Simulation summary

La5MgZn6 (space group Immm) by r2SCAN meta-GGA => magnetic ordering (Curie) temperature 21 K, Weiss temperature 27 K
ScCl (space group R-3m) by r2SCAN meta-GGA => magnetic ordering (Curie) temperature 170 K
perovskite LiEuH3 by r2SCAN+U => magnetic ordering (Curie) temperature 53 K, molecular-field ordering temperature 71 K, Weiss temperature 71 K, width of the magnon spectrum 8.2 meV, magnon stiffness constant D 13 meV Å², micromagnetic exchange stiffness 0.72 pJ/m [experimental value: Curie temperature = 37 K (cubic perovskite)]
Sc4BiSb2 (space group I-42d) by r2SCAN meta-GGA => magnetic ordering (Curie) temperature 478 K